r2SCAN predicts that Si at the Σ9 symmetric tilt grain boundary with [1-10] tilt axis and (221) habit plane in fcc Ir (1 solute atom per 0.89 nm²) (remark: not checked against measurements) has a segregation energy to the free surface, referenced to a substitutional solute in bulk Ir, without solute migration to another surface site after cleavage (negative favours segregation) of -1.45 eV.